Calculated properties

Task: estimate the r2SCAN+rVV10 result for the etch step (*O)2SiF2 + Cl(g) → (*O)SiClF2 + *O• (Cl• breaking the Si-O back bond, from the Si side) on α-quartz SiO2(0001) carrying 9.7 F per nm² (1.44 nm² cell).
Answer: ZPE correction to the activation energy from the adsorbed state -0.05 eV

Q: What does r2SCAN+rVV10 give for the reaction AlHMe2 → AlMe2* + H* (dissociative adsorption) on pristine Al(111) surface (1.10 nm² cell)?
A: The ZPE correction to the activation barrier, relative to the adsorbed state is -0.11 eV, the ZPE(TS) − ZPE(separated reactants) is -0.05 eV, the zero-point energy correction to the adsorption energy before reaction is 0.06 eV and the ZPE(product) − ZPE(separated reactants) is -0.02 eV.

Q: What does r2SCAN+rVV10 give for the ligand transfer F* + SiCl3(CH3) → Cl* + SiFCl2(CH3), which hands Cl to a top La atom (originally bonded to 9 F) on LaF3(0001) slab (1.33 nm² cell) (remark: other bonds change too)?
A: The ZPE correction to the activation energy from the adsorbed state is -0.01 eV, the ΔZPE of the transition state relative to the separated reactants is 0.03 eV, the zero-point correction to the adsorption energy before reaction is 0.04 eV and the ZPE correction to the reaction energy (separated reactants → separated products) is 0.01 eV.

Task: estimate the r2SCAN+rVV10 result for the etch step HF(g) → F (on 1 Ta) + H (on 1 C) (HF breaking its H-F bond) on TaC(100) at zero adsorbate coverage (1.29 nm² cell).
Answer: ZPE correction to the activation energy from the adsorbed state -0.10 eV, ΔZPE of the transition state relative to the separated reactants -0.06 eV, zero-point correction to the adsorption energy before reaction 0.04 eV and ZPVE correction to ΔE_rxn (product relative to separated reactants) 0.01 eV